DFT results

LiHoO₂ (P2₁/c, monoclinic) was studied in r²SCAN shifted to the HSE06 gap (remark: 4f levels left out), where its direct optical absorption onset E_onset at 1 μm⁻¹ equals 5.89 eV, its calculated blueshift of the absorption onset from the bandgap equals 0.19 eV, its direct optical absorption onset E_onset at 10 μm⁻¹ equals 6.77 eV, its direct-transition absorption coefficient α(589 nm) equals 0.00 per μm and its photovoltaic efficiency limit of a 0.5 μm film from direct optical transitions equals 0.0 %.
C₁₆H₁₈N₄S₂ (P2₁/c, monoclinic) was studied in r²SCAN+rVV10, where its mean C Bader volume equals 9.8 Å³, its mean H Bader volume equals 6.2 Å³, its mean N Bader volume equals 13.8 Å³ and its mean S Bader volume equals 30.1 Å³.
C₁₈H₇F₅ (C2/c, monoclinic) was studied in r²SCAN+rVV10, where its VB1–VB2 splitting equals 0.00 eV.
SrNiPtAl5 (Imm2) was studied in DFT-r2SCAN, where its G-modulus equals 55.6 GPa, its Young's modulus E equals 137 GPa, its negative ratio of transverse to axial strain equals 0.23, its theoretical density equals 5.43 g/cc, its bulk modulus equals 84.4 GPa and its universal elastic anisotropy index equals 0.20.
Sc8SiAs3Te4 (R-3m) was studied in DFT-r2SCAN, where its G-modulus equals 51.1 GPa, its Young's modulus E equals 126 GPa, its negative ratio of transverse to axial strain equals 0.23, its theoretical density equals 5.08 g/cc, its bulk modulus equals 77.1 GPa and its universal elastic anisotropy index equals 0.42.
TaNbW (Fmm2) was studied in DFT-r2SCAN, where its Ta 5d electron count per atom (filled states) equals 4.0, its DOS-weighted average of E − EF over occupied Ta 5d states equals -1.87 eV, its Nb 4d electron count per atom (filled states) equals 4.3, its DOS-weighted average of E − EF over occupied Nb 4d states equals -1.80 eV, its W 5d electron count per atom (filled states) equals 4.9 and its DOS-weighted average of E − EF over occupied W 5d states equals -2.22 eV.
Cr₅O₁₂ (Pbcn, orthorhombic) was studied in r²SCAN+U, where its G-modulus equals 50.5 GPa, its Young's modulus E equals 122 GPa, its negative ratio of transverse to axial strain equals 0.20, its theoretical density equals 3.71 g/cc, its bulk modulus equals 67.4 GPa and its universal elastic anisotropy index equals 0.11.
Zr₂ON₂ (P1, triclinic) was studied in DFT-r2SCAN, where its electron effective mass m* equals 0.74 m0.
Within DFT-r2SCAN, V₅Ru₆Zn (Cmmm, orthorhombic) is found to have a V–Ru nearest-neighbor distance of 2.55 angstrom and a Ru–Zn nearest-neighbor distance of 2.59 angstrom.
ZrPd₅Al₄ (P4/mmm, tetragonal) was studied in DFT-r2SCAN, where its partial DOS of Zr 4d states at EF per eV and Zr atom equals 1.44, its partial DOS of Pd 4d states at EF per eV and Pd atom equals 0.22 and its partial DOS of Al 3p states at EF per eV and Al atom equals 0.27.
La4Sn2As (I-42d) was studied in DFT-r2SCAN, where its free-carrier plasma frequency equals 1.58 eV, its root-mean-square Fermi velocity equals 1.99 ×10⁵ m/s, its ρ0λ product equals 43.2 ×10⁻¹⁶ Ω m², its minimum plasma energy ħω_p equals 1.15 eV, its maximum plasma energy ħω_p equals 1.76 eV and its ρλ product along the best axis equals 35.8 ×10⁻¹⁶ Ω m².
Pd₈GaAs₂ (Immm, orthorhombic) was studied in DFT-r2SCAN, where its mean Pd Bader volume equals 15.9 Å³, its mean Ga Bader volume equals 11.8 Å³ and its mean As Bader volume equals 14.6 Å³.
C4H8Cl2CoO2 (C2/c) was studied in r²SCAN+rVV10, where its average spin moment ms per Co site including the moments it induces equals 3 μ_B.
Within DFT-r2SCAN, Cu₂CdSiTeSe₃ (Cm, monoclinic) is found to have a mean Cu Bader volume of 15.8 Å³, a mean Cd Bader volume of 22.0 Å³, a mean Si Bader volume of 11.4 Å³, a mean Te Bader volume of 35.4 Å³ and a mean Se Bader volume of 29.8 Å³.
Mg₂ZnCrN₄ (I4̄2m, tetragonal) was studied in DFT-r2SCAN, where its VB1–VB2 splitting equals 0.18 eV.
La₂YMg₂ (Cmmm, orthorhombic) was studied in DFT-r2SCAN, where its CIELAB lightness L* equals 84, its a* equals -1, its b* (CIELAB color) equals 2 and its CIELAB chroma C* equals 2.